Calculated properties

Calculations on Ir2TiAl in I4/mmm with r²SCAN yield a net transport spin polarization along the majority-spin direction of 65 %, a lowest Drude plasma frequency in any crystal direction of 1.69 eV, a ħω_p (largest principal component) of 4.46 eV, a resistivity–mean free path product of 13.9 10⁻¹⁶ Ω m², a ρ0λ along the optimal transport axis of 10.1 10⁻¹⁶ Ω m² and a ρλ figure of merit along the least favorable axis of 56.9 10⁻¹⁶ Ω m².

With r²SCAN, we obtain for LaYIn6 in P4/mmm, tetragonal a net transport spin polarization along the majority-spin direction of 0.00 %, a lowest Drude plasma frequency in any crystal direction of 5.75 eV, a ħω_p (largest principal component) of 5.84 eV, a resistivity–mean free path product of 12.9 10⁻¹⁶ Ω m², a ρ0λ along the optimal transport axis of 12.7 10⁻¹⁶ Ω m² and a ρλ figure of merit along the least favorable axis of 12.9 10⁻¹⁶ Ω m².

Calculations on Sc3Ni2 in R-3 with r²SCAN+rVV10 yield a net transport spin polarization along the majority-spin direction of 0.00 %, a √⟨v_F²⟩ of 1.28 10⁵ m/s, a lowest Drude plasma frequency in any crystal direction of 1.62 eV, a resistivity–mean free path product of 22.5 10⁻¹⁶ Ω m², a ρ0λ along the optimal transport axis of 17.7 10⁻¹⁶ Ω m² and a ρλ figure of merit along the least favorable axis of 26.2 10⁻¹⁶ Ω m².

With r²SCAN, we obtain for Na2Sr4N in I4_1/amd, tetragonal a net transport spin polarization along the majority-spin direction of 0.00 %, a lowest Drude plasma frequency in any crystal direction of 1.97 eV, a ħω_p (largest principal component) of 2.47 eV, a resistivity–mean free path product of 35.9 10⁻¹⁶ Ω m², a ρ0λ along the optimal transport axis of 31.0 10⁻¹⁶ Ω m² and a ρλ figure of merit along the least favorable axis of 52.3 10⁻¹⁶ Ω m².

Calculations on Cu3Au-type PtCu3 with r²SCAN yield a net transport spin polarization along the majority-spin direction of 0.00 %, a lowest Drude plasma frequency in any crystal direction of 6.76 eV, a ħω_p (largest principal component) of 6.76 eV, a resistivity–mean free path product of 8.9 10⁻¹⁶ Ω m², a ρ0λ along the optimal transport axis of 8.9 10⁻¹⁶ Ω m² and a ρλ figure of merit along the least favorable axis of 8.9 10⁻¹⁶ Ω m².

Calculations on Sr3Ge4O12 in Im-3m with r²SCAN yield a net transport spin polarization along the majority-spin direction of -93 %, a lowest Drude plasma frequency in any crystal direction of 2.04 eV, a ħω_p (largest principal component) of 2.04 eV, a resistivity–mean free path product of 30.6 10⁻¹⁶ Ω m², a ρ0λ along the optimal transport axis of 30.6 10⁻¹⁶ Ω m² and a ρλ figure of merit along the least favorable axis of 30.6 10⁻¹⁶ Ω m².

With r²SCAN, we obtain for TiCo4Al3 in R-3m, rhombohedral a net transport spin polarization along the majority-spin direction of 0.00 %, a lowest Drude plasma frequency in any crystal direction of 3.17 eV, a ħω_p (largest principal component) of 3.58 eV, a resistivity–mean free path product of 18.3 10⁻¹⁶ Ω m², a ρ0λ along the optimal transport axis of 17.3 10⁻¹⁶ Ω m² and a ρλ figure of merit along the least favorable axis of 20.6 10⁻¹⁶ Ω m².

Calculations on Y2Si3 in Imm2, orthorhombic with r²SCAN yield a net transport spin polarization along the majority-spin direction of 0.00 %, a lowest Drude plasma frequency in any crystal direction of 1.88 eV, a ħω_p (largest principal component) of 2.91 eV, a resistivity–mean free path product of 38.1 10⁻¹⁶ Ω m², a ρ0λ along the optimal transport axis of 28.3 10⁻¹⁶ Ω m² and a ρλ figure of merit along the least favorable axis of 64.1 10⁻¹⁶ Ω m².

Calculations on Zr2CN in R-3m with r²SCAN yield a net transport spin polarization along the majority-spin direction of 0.00 %.

With r²SCAN, we obtain for Ba2MgCd6 in P-3m1 a net transport spin polarization along the majority-spin direction of 0.00 %, a lowest Drude plasma frequency in any crystal direction of 3.93 eV, a ħω_p (largest principal component) of 4.37 eV, a resistivity–mean free path product of 16.6 10⁻¹⁶ Ω m², a ρ0λ along the optimal transport axis of 15.8 10⁻¹⁶ Ω m² and a ρλ figure of merit along the least favorable axis of 18.2 10⁻¹⁶ Ω m².

With r²SCAN, we obtain for YHf3N4 in R-3m, rhombohedral a net transport spin polarization along the majority-spin direction of 0.00 %, a lowest Drude plasma frequency in any crystal direction of 6.49 eV, a ħω_p (largest principal component) of 7.11 eV, a resistivity–mean free path product of 10.1 10⁻¹⁶ Ω m², a ρ0λ along the optimal transport axis of 9.4 10⁻¹⁶ Ω m² and a ρλ figure of merit along the least favorable axis of 11.8 10⁻¹⁶ Ω m².

Calculations on Zr3Ta3N in Fd-3m, cubic with r²SCAN yield a net transport spin polarization along the majority-spin direction of 0.00 %, a lowest Drude plasma frequency in any crystal direction of 2.14 eV, a ħω_p (largest principal component) of 2.14 eV, a resistivity–mean free path product of 21.8 10⁻¹⁶ Ω m², a ρ0λ along the optimal transport axis of 21.8 10⁻¹⁶ Ω m² and a ρλ figure of merit along the least favorable axis of 21.8 10⁻¹⁶ Ω m².

Calculations on YHf4N4 in I4/m, tetragonal with r²SCAN yield a net transport spin polarization along the majority-spin direction of 0.00 %, a lowest Drude plasma frequency in any crystal direction of 3.99 eV, a ħω_p (largest principal component) of 4.70 eV, a resistivity–mean free path product of 16.9 10⁻¹⁶ Ω m², a ρ0λ along the optimal transport axis of 15.2 10⁻¹⁶ Ω m² and a ρλ figure of merit along the least favorable axis of 17.9 10⁻¹⁶ Ω m².

With r²SCAN+rVV10, we obtain for CeRu2Ge2 in I4/mmm a net transport spin polarization along the majority-spin direction of -34 %, a √⟨v_F²⟩ of 3.61 10⁵ m/s, a lowest Drude plasma frequency in any crystal direction of 2.50 eV, a resistivity–mean free path product of 18.1 10⁻¹⁶ Ω m², a ρ0λ along the optimal transport axis of 9.9 10⁻¹⁶ Ω m² and a ρλ figure of merit along the least favorable axis of 30.8 10⁻¹⁶ Ω m².

Calculations on B19 MoRh in Pmma, orthorhombic with r²SCAN yield a net transport spin polarization along the majority-spin direction of 0.00 %, a lowest Drude plasma frequency in any crystal direction of 6.55 eV, a ħω_p (largest principal component) of 7.68 eV, a resistivity–mean free path product of 6.4 10⁻¹⁶ Ω m², a ρ0λ along the optimal transport axis of 5.2 10⁻¹⁶ Ω m² and a ρλ figure of merit along the least favorable axis of 7.4 10⁻¹⁶ Ω m².

With r²SCAN+rVV10, we obtain for Ba3Ag2 in I4/mmm a net transport spin polarization along the majority-spin direction of 0.00 %, a √⟨v_F²⟩ of 4.21 10⁵ m/s, a lowest Drude plasma frequency in any crystal direction of 3.23 eV, a resistivity–mean free path product of 19.4 10⁻¹⁶ Ω m², a ρ0λ along the optimal transport axis of 18.2 10⁻¹⁶ Ω m² and a ρλ figure of merit along the least favorable axis of 22.3 10⁻¹⁶ Ω m².

Calculations on In3Se2S2 in C2/m, monoclinic with r²SCAN+rVV10 yield a net transport spin polarization along the majority-spin direction of 0.00 %, a √⟨v_F²⟩ of 8.20 10⁵ m/s, a lowest Drude plasma frequency in any crystal direction of 1.80 eV, a resistivity–mean free path product of 33.2 10⁻¹⁶ Ω m², a ρ0λ along the optimal transport axis of 24.4 10⁻¹⁶ Ω m² and a ρλ figure of merit along the least favorable axis of 117.3 10⁻¹⁶ Ω m².

Calculations on KPd2Pb in P6_3/mmc, hexagonal with r²SCAN yield a net transport spin polarization along the majority-spin direction of 0.00 %, a lowest Drude plasma frequency in any crystal direction of 1.46 eV, a ħω_p (largest principal component) of 5.24 eV, a resistivity–mean free path product of 19.9 10⁻¹⁶ Ω m², a ρ0λ along the optimal transport axis of 14.2 10⁻¹⁶ Ω m² and a ρλ figure of merit along the least favorable axis of 105.5 10⁻¹⁶ Ω m².

Calculations on Y2Cu2Sn in P4/mbm, tetragonal with r²SCAN yield a net transport spin polarization along the majority-spin direction of 0.00 %, a lowest Drude plasma frequency in any crystal direction of 2.80 eV, a ħω_p (largest principal component) of 5.53 eV, a resistivity–mean free path product of 17.4 10⁻¹⁶ Ω m², a ρ0λ along the optimal transport axis of 9.7 10⁻¹⁶ Ω m² and a ρλ figure of merit along the least favorable axis of 28.8 10⁻¹⁶ Ω m².

Calculations on SrNiGe2 in Cmcm, orthorhombic with r²SCAN yield a net transport spin polarization along the majority-spin direction of 0.00 %, a lowest Drude plasma frequency in any crystal direction of 3.16 eV, a ħω_p (largest principal component) of 5.40 eV, a resistivity–mean free path product of 14.0 10⁻¹⁶ Ω m², a ρ0λ along the optimal transport axis of 9.8 10⁻¹⁶ Ω m² and a ρλ figure of merit along the least favorable axis of 25.4 10⁻¹⁶ Ω m².

Calculations on TaPt in P4/mmm with r²SCAN yield a net transport spin polarization along the majority-spin direction of 0.00 %, a lowest Drude plasma frequency in any crystal direction of 6.23 eV, a ħω_p (largest principal component) of 6.74 eV, a resistivity–mean free path product of 8.8 10⁻¹⁶ Ω m², a ρ0λ along the optimal transport axis of 8.4 10⁻¹⁶ Ω m² and a ρλ figure of merit along the least favorable axis of 9.8 10⁻¹⁶ Ω m².

Calculations on Zr4Ni2N in Fd-3m, cubic with r²SCAN yield a net transport spin polarization along the majority-spin direction of 0.00 %, a lowest Drude plasma frequency in any crystal direction of 1.90 eV, a ħω_p (largest principal component) of 1.90 eV, a resistivity–mean free path product of 28.2 10⁻¹⁶ Ω m², a ρ0λ along the optimal transport axis of 28.2 10⁻¹⁶ Ω m² and a ρλ figure of merit along the least favorable axis of 28.2 10⁻¹⁶ Ω m².

With r²SCAN, we obtain for NiAs-type AlP in P6_3/mmc, hexagonal a net transport spin polarization along the majority-spin direction of 0.00 %, a lowest Drude plasma frequency in any crystal direction of 2.75 eV, a ħω_p (largest principal component) of 3.70 eV, a resistivity–mean free path product of 43.9 10⁻¹⁶ Ω m², a ρ0λ along the optimal transport axis of 31.3 10⁻¹⁶ Ω m² and a ρλ figure of merit along the least favorable axis of 55.0 10⁻¹⁶ Ω m².

With r²SCAN, we obtain for Zr4GeSb7 in Pm, monoclinic a net transport spin polarization along the majority-spin direction of 0.00 %, a lowest Drude plasma frequency in any crystal direction of 1.07 eV, a ħω_p (largest principal component) of 3.26 eV, a resistivity–mean free path product of 37.7 10⁻¹⁶ Ω m², a ρ0λ along the optimal transport axis of 23.4 10⁻¹⁶ Ω m² and a ρλ figure of merit along the least favorable axis of 164.8 10⁻¹⁶ Ω m².